DFT results

## SrMg2SnGe (space group P4/mmm), 2 + 2 superlattice
PET-OMat-S (machine-learned potential) results
formation energy: -0.44 eV/atom

## ZrTl3Cd3 (space group No. 166), 1 + 1 superlattice
DFT (PBEsol) results
formation energy: -0.02 eV/atom